Simulation summary

[r²SCAN] Al1 Mo1 Ti2 (space group Fm-3m, no. 225): bulk modulus B0 = 158 GPa
[r2SCAN+rVV10] Al1 P4 Ti3 (space group P-6m2, no. 187): atomic volume = 15.5 A^3/atom
[r²SCAN] MnInSi (space group P21) (remark: the magnetic order is undecided): largest local moment = 2.77 μB, saturation magnetization = 0.48 T, modulus of the electron spin polarization P(EF) = 27 %, energy by which FM order is favored over the best competing order = 0.0 meV per magnetic atom
[r2SCAN+rVV10] O5 Sn1 Ti2 (space group Pbca, no. 61): ΔHf = -2.88 eV atom⁻¹